Computed values

Compound	Symmetry	Case	Method	Remark	Eb of interstitial O to the vacancy (no ZPE, Eb > 0 for attraction) [eV]	Eb of interstitial O to the vacancy (with ZPE, Eb > 0 for attraction) [eV]
nickel monosilicide	Pnma, #62	oxygen trapped by the nickel vacancy, O next to 3 Si	r2SCAN	not checked against measurements	2.17	2.17
Ti2AlN	P63/mmc, #194	oxygen trapped by the nitrogen vacancy, O next to 6 Ti	r2SCAN	not checked against measurements	2.46	2.46
VC	Fm-3m	O trapped at a vacancy of V, O next to 5 V, host C displaced off the lattice sites	r2SCAN	not checked against measurements; run without spin, though r2SCAN would give the crystal moments; the lone vacancy reconstructs, with host C displaced off the lattice sites	3.68	3.67
cobalt disilicide	Fm-3m, #225	oxygen trapped by the silicon vacancy, O next to 1 Si and 2 Co	r2SCAN	not checked against measurements	0.42	0.42